DFT results

r2SCAN+rVV10 run on C6H4Cl2CoN2 [Pnma] finished: electric field gradient Vzz at Co = 10.5 ×10²¹ V/m², EFG asymmetry parameter η at the Co site = 0.41, Co quadrupolar coupling magnitude = 107 MHz, highest ν_NQR(Co) = 22.5 MHz
r²SCAN run on monoclinic FrO8P2Ta [#12] finished: electric field gradient Vzz at P = -5.45 ×10²¹ V/m², EFG asymmetry parameter η at the P site = 0.12
r2SCAN+rVV10 run on rhombohedral At3FrGe [#160] finished: electric field gradient Vzz at At = 108 ×10²¹ V/m², EFG asymmetry parameter η at the At site = 0.04
r2SCAN+rVV10 run on rhombohedral SSe2Ti2 [#166] finished: electric field gradient Vzz at Ti = -1.18 ×10²¹ V/m², EFG asymmetry parameter η at the Ti site = 0.00, Ti quadrupolar coupling magnitude = 7.04 MHz, highest ν_NQR(Ti) = 1.51 MHz, electric field gradient Vzz at Se = -3.05 ×10²¹ V/m², EFG asymmetry parameter η at the Se site = 0.00
r²SCAN run on tetragonal AuGaLa6 [#139] finished: electric field gradient Vzz at Ga = -2.93 ×10²¹ V/m², EFG asymmetry parameter η at the Ga site = 0.00, Ga quadrupolar coupling magnitude = 12.1 MHz, highest ν_NQR(Ga) = 6.06 MHz
r²SCAN run on monoclinic Ba3Mg2Sr4 [#12] finished: electric field gradient Vzz at Mg = -0.50 ×10²¹ V/m², EFG asymmetry parameter η at the Mg site = 0.70, Mg quadrupolar coupling magnitude = 2.40 MHz, highest ν_NQR(Mg) = 0.666 MHz
r²SCAN run on orthorhombic GaIr3Zn2 [#65] finished: electric field gradient Vzz at Ga = -0.42 ×10²¹ V/m², EFG asymmetry parameter η at the Ga site = 0.17, Ga quadrupolar coupling magnitude = 1.75 MHz, highest ν_NQR(Ga) = 0.877 MHz
r2SCAN+rVV10 run on Fr2LiVS4 [Fddd] finished: electric field gradient Vzz at V = 0.34 ×10²¹ V/m², EFG asymmetry parameter η at the V site = 0.47, V quadrupolar coupling magnitude = 0.421 MHz, highest ν_NQR(V) = 0.088 MHz, electric field gradient Vzz at S = 1.40 ×10²¹ V/m², EFG asymmetry parameter η at the S site = 0.09
r²SCAN run on orthorhombic KO4PPb [#62] finished: electric field gradient Vzz at P = -0.50 ×10²¹ V/m², EFG asymmetry parameter η at the P site = 0.71
r²SCAN run on hexagonal CSb3Ti5 [#193] finished: electric field gradient Vzz at C = -0.41 ×10²¹ V/m², EFG asymmetry parameter η at the C site = 0.00, electric field gradient Vzz at Sb = -18.2 ×10²¹ V/m², EFG asymmetry parameter η at the Sb site = 0.76, Sb quadrupolar coupling magnitude = 239 MHz, highest ν_NQR(Sb) = 65.7 MHz
r²SCAN run on monoclinic AuPO4 (gold(III) phosphate) [#15] finished: electric field gradient Vzz at P = 0.64 ×10²¹ V/m², EFG asymmetry parameter η at the P site = 0.92
r2SCAN+rVV10 run on C10H12Cl2O4 [P21/c] finished: electric field gradient Vzz at Cl = 33.7 ×10²¹ V/m², EFG asymmetry parameter η at the Cl site = 0.01, Cl quadrupolar coupling magnitude = 66.6 MHz, highest ν_NQR(Cl) = 33.3 MHz
r2SCAN+U run on monoclinic CMnNa2O7P [#11] finished: electric field gradient Vzz at Na = -1.05 ×10²¹ V/m², EFG asymmetry parameter η at the Na site = 0.79, Na quadrupolar coupling magnitude = 2.65 MHz, highest ν_NQR(Na) = 1.45 MHz, electric field gradient Vzz at Mn = 4.04 ×10²¹ V/m², EFG asymmetry parameter η at the Mn site = 0.03
r²SCAN run on orthorhombic AlCaGa2Pt [#44] finished: electric field gradient Vzz at Ca = 2.21 ×10²¹ V/m², EFG asymmetry parameter η at the Ca site = 0.01, Ca quadrupolar coupling magnitude = 2.18 MHz, highest ν_NQR(Ca) = 0.467 MHz, electric field gradient Vzz at Al = 2.02 ×10²¹ V/m², EFG asymmetry parameter η at the Al site = 0.00
r2SCAN+rVV10 run on monoclinic Hf3S8Sr2 [#12] finished: electric field gradient Vzz at Sr = -5.15 ×10²¹ V/m², EFG asymmetry parameter η at the Sr site = 0.10, Sr quadrupolar coupling magnitude = 38.0 MHz, highest ν_NQR(Sr) = 6.33 MHz
r2SCAN+U run on orthorhombic CuMn2O4 (copper manganite) [#74] finished: electric field gradient Vzz at Cu = 2.34 ×10²¹ V/m², EFG asymmetry parameter η at the Cu site = 0.44, Cu quadrupolar coupling magnitude = 12.5 MHz, highest ν_NQR(Cu) = 6.43 MHz
r²SCAN run on cubic EuF6Fr2Na [#225] finished: electric field gradient Vzz at F = 1.59 ×10²¹ V/m², EFG asymmetry parameter η at the F site = 0.11
r²SCAN run on tetragonal Ag3BaSn [#107] finished: electric field gradient Vzz at Ba = -4.40 ×10²¹ V/m², EFG asymmetry parameter η at the Ba site = 0.00, Ba quadrupolar coupling magnitude = 25.1 MHz, highest ν_NQR(Ba) = 12.6 MHz, electric field gradient Vzz at Sn = 6.12 ×10²¹ V/m², EFG asymmetry parameter η at the Sn site = 0.00
r²SCAN run on monoclinic Al2Au2Cu5 [#12] finished: electric field gradient Vzz at Al = 2.02 ×10²¹ V/m², EFG asymmetry parameter η at the Al site = 0.56, Al quadrupolar coupling magnitude = 7.14 MHz, highest ν_NQR(Al) = 2.03 MHz
r²SCAN run on Cs2NiFe(CN)6 [Fm-3m] finished: electric field gradient Vzz at Cs = 0.00 ×10²¹ V/m², electric field gradient Vzz at Ni = 0.00 ×10²¹ V/m², electric field gradient Vzz at Fe = 0.00 ×10²¹ V/m², electric field gradient Vzz at C = -5.98 ×10²¹ V/m², EFG asymmetry parameter η at the C site = 0.00, electric field gradient Vzz at N = -5.30 ×10²¹ V/m²
r²SCAN run on orthorhombic Ag3Mg2Sn2 [#71] finished: electric field gradient Vzz at Mg = 0.40 ×10²¹ V/m², EFG asymmetry parameter η at the Mg site = 0.01, Mg quadrupolar coupling magnitude = 1.93 MHz, highest ν_NQR(Mg) = 0.579 MHz, electric field gradient Vzz at Sn = 8.99 ×10²¹ V/m², EFG asymmetry parameter η at the Sn site = 0.37
r²SCAN run on K3(B12H12)I [R-3m] finished: electric field gradient Vzz at K = -1.49 ×10²¹ V/m², EFG asymmetry parameter η at the K site = 0.33, K quadrupolar coupling magnitude = 2.17 MHz, highest ν_NQR(K) = 1.10 MHz, electric field gradient Vzz at I = -3.94 ×10²¹ V/m², EFG asymmetry parameter η at the I site = 0.00
r2SCAN+U run on CsCuRhF6 [Imma] finished: electric field gradient Vzz at Cs = 4.54 ×10²¹ V/m², EFG asymmetry parameter η at the Cs site = 0.04, Cs quadrupolar coupling magnitude = 0.377 MHz, highest ν_NQR(Cs) = 0.081 MHz, electric field gradient Vzz at Cu = 29.1 ×10²¹ V/m², EFG asymmetry parameter η at the Cu site = 0.03
r2SCAN+rVV10 run on orthorhombic OTe2Y2 [#72] finished: electric field gradient Vzz at Te = 3.57 ×10²¹ V/m², EFG asymmetry parameter η at the Te site = 0.01
r2SCAN+rVV10 run on monoclinic HPRb2Zn [#11] finished: electric field gradient Vzz at Zn = 15.7 ×10²¹ V/m², EFG asymmetry parameter η at the Zn site = 0.36, Zn quadrupolar coupling magnitude = 46.4 MHz, highest ν_NQR(Zn) = 13.6 MHz, electric field gradient Vzz at P = 2.37 ×10²¹ V/m², EFG asymmetry parameter η at the P site = 0.41
r2SCAN+U+rVV10 run on triclinic Br8RbSn2V [#2] finished: electric field gradient Vzz at V = -7.72 ×10²¹ V/m², EFG asymmetry parameter η at the V site = 0.13, V quadrupolar coupling magnitude = 9.71 MHz, highest ν_NQR(V) = 2.08 MHz
r²SCAN run on hexagonal CuGe2La2Pd [#187] finished: electric field gradient Vzz at La = -4.09 ×10²¹ V/m², EFG asymmetry parameter η at the La site = 0.00, La quadrupolar coupling magnitude = 20.4 MHz, highest ν_NQR(La) = 4.37 MHz, electric field gradient Vzz at Pd = 11.9 ×10²¹ V/m², EFG asymmetry parameter η at the Pd site = 0.00
r²SCAN run on Rb2PbP2O7 [C2/c] finished: electric field gradient Vzz at Rb = -3.37 ×10²¹ V/m², EFG asymmetry parameter η at the Rb site = 0.19, Rb quadrupolar coupling magnitude = 10.9 MHz, highest ν_NQR(Rb) = 5.47 MHz, electric field gradient Vzz at Pb = 8.58 ×10²¹ V/m², EFG asymmetry parameter η at the Pb site = 0.19
r²SCAN run on orthorhombic AlCa3Zn [#63] finished: electric field gradient Vzz at Zn = -0.35 ×10²¹ V/m², EFG asymmetry parameter η at the Zn site = 0.10, Zn quadrupolar coupling magnitude = 1.03 MHz, highest ν_NQR(Zn) = 0.308 MHz, electric field gradient Vzz at Al = 0.23 ×10²¹ V/m², EFG asymmetry parameter η at the Al site = 0.22
r2SCAN+rVV10 run on orthorhombic Bi2Cs8S [#71] finished: electric field gradient Vzz at Bi = -12.0 ×10²¹ V/m², EFG asymmetry parameter η at the Bi site = 0.92, Bi quadrupolar coupling magnitude = 123 MHz, highest ν_NQR(Bi) = 19.0 MHz, electric field gradient Vzz at S = 3.30 ×10²¹ V/m², EFG asymmetry parameter η at the S site = 0.21
r2SCAN+rVV10 run on orthorhombic Ag(NH3)CN [#57] finished: electric field gradient Vzz at Ag = -28.8 ×10²¹ V/m², EFG asymmetry parameter η at the Ag site = 0.08, electric field gradient Vzz at C = -5.83 ×10²¹ V/m², EFG asymmetry parameter η at the C site = 0.03
r2SCAN+U+rVV10 run on monoclinic AgBr6MnTl2 [#12] finished: electric field gradient Vzz at Tl = -3.93 ×10²¹ V/m², EFG asymmetry parameter η at the Tl site = 0.19, electric field gradient Vzz at Ag = -0.59 ×10²¹ V/m², EFG asymmetry parameter η at the Ag site = 0.08